| formula | space group | functional | calculated electronic band gap [eV] |
|---|---|---|---|
| Bi2CuMnSe5 | Cmc21 | HSE06 | 0.0 |